Calculated properties

FeV₃Nb₂ in P6₃/mmc, no. 194; PET-OMat-S (machine-learned potential); cell volume per atom: 14.7 A^3/atom